First-principles data

r2SCAN+U gives Li$_6$Ni$_2$MnSc$_2$VMo$_4$O$_{16}$ [P222, No. 16] an atomic volume of 9.9 Å³/atom.
r2SCAN+U gives CdNiO2 [Fd-3m] a formation energy of -1.21 eV per atom.
In experiments on MgSiO3 (bridgmanite, Pnma), the bulk modulus is 246.4 GPa (adiabatic). r²SCAN predicts that MgSiO3 [R32] has a bulk modulus of 226 GPa.
r²SCAN gives KZn₂Po₂ [C2/m] a net magnetic moment μ of 0.00 Bohr magnetons per atom.
r²SCAN predicts that ScOsO$_4$ [P2$_1$/c, No. 14] has a bulk modulus of 195 GPa.
r2SCAN+rVV10 predicts that the (110) face of HgBeSe$_2$ [I$\bar{4}$2d, No. 122] has a specific surface energy of 0.47 J/m².
r²SCAN gives Nb2MnFe3 [P63/mmc] a bulk modulus of 164 GPa.
r2SCAN+rVV10 gives Ba$_3$IrO$_5$ [P4bm, No. 100] (remark: the magnetic order is undecided) a net magnetic moment μ of 0.33 Bohr magnetons per atom.
r²SCAN gives Fe$_4$Al$_5$ [P4/m, No. 83] a ρ of 4.94 g/cc, an energy above the convex hull of competing phases of 60 meV per atom, a crystal binding energy relative to isolated atoms of 4.26 eV per atom and a density of states at the Fermi level of 0.48 per eV per atom.
r2SCAN+U predicts that Fe2O(AsO4) [P2/c] has a theoretical minimum vertical gap between the valence and conduction bands of 0.66 eV.
derived from VASP (r2SCAN) and from the RPA on formation and cohesion (on r2SCAN's orbitals) predicts that Cu$_2$IBr [I$\bar{4}$2d, No. 122] has a formation energy difference (RPA − DFT) of -0.13 eV per atom.
r²SCAN predicts that MgVBe$_2$ [P3m1, No. 156] has a formation energy of 0.21 eV per atom.
r2SCAN+rVV10 gives Sb$_2$Si$_3$S$_6$ [I$\bar{4}$3m, No. 217] a G of 21 GPa and an elastic modulus of 52 GPa.
r2SCAN+rVV10 predicts that Mg$_2$CdTe$_3$ [Cc, No. 9] has a formation energy of -0.86 eV per atom.
r2SCAN+U predicts that Cu$_2$CoScO$_5$ [P2$_1$, No. 4] has a theoretical E$_g$ of 0.44 eV.
In the lab, Fe2O3 (cubic spinel, Fd-3m) shows a saturation magnetisation of 0.503 T (approximate, acicular particles). In the lab, Fe2O3 (α, R-3c) shows an ordered moment of 4.9 μB (for Fe, 4.2 K). HSE06 gives Fe$_2$O$_3$ (iron sesquioxide) [C2/m, No. 12] a maximum local magnetic moment of 4.00 μ_B, a magnetic polarization J of 0.54 T and a ferromagnetic stabilization energy relative to the lowest competing magnetic order of -263 meV per magnetic atom.